r²SCAN+SOC run on hexagonal VIr3(0001) surface (space group No. 194), 4.3 Å thick film finished: work function = 5.07 eV
r2SCAN run on ZrNbSe4, nanosheet finished: lattice constant a = 3.643 Å, lattice constant b = 6.349 Å, height between the outermost atoms = 3.236 Å
r²SCAN+D3(BJ) run on trigonal SbTe (space group No. 164), Ga on the Sb site (Ga_Sb) (site 2 of 3), 16.7% Ga-doped finished: calculated gap between filled and empty levels = 0.000 eV
PBEsol run on monoclinic ordered InAs0.6Sb0.4(100) surface (space group No. 12), 9.3 Å thick film finished: surface energy = 0.54 J/m²
r2SCAN run on RuCo2Ni (space group P-6m2), (11-20) surface, 3.8 Å film finished: density of states within about 0.2 eV of the Fermi level = 1.013 states/eV per atom, spin polarisation near the Fermi level = -49.78 %, largest spin moment on one atom = 2.220 μB
r²SCAN+SOC run on tetragonal ordered Nb2W0.5Mo2.5 (space group No. 123) finished: density of states within about 0.2 eV of the Fermi level = 0.569 states/eV per atom
r2SCAN run on monoclinic ordered Ga0.125Al0.875P0.875As0.125 (space group No. 8), neutral missing P atom (V_P) (site 7 of 7), 32-atom cell, μi = μi(pure element) finished: formation energy = 4.14 eV
r2SCAN run on tetragonal TiMoN(100) surface (space group No. 129), 4.6 Å thick film finished: density of states within about 0.2 eV of the Fermi level = 0.852 states/eV per atom